{"compound": "CaY2Au2CuIn3", "space_group": "Amm2", "system": "(110)-oriented surface, 5.4 Å film", "method": "r2SCAN+SOC", "remark": "doubtful: it includes the strain energy of another functional's geometry", "specific surface energy [J m-2]": 1.17}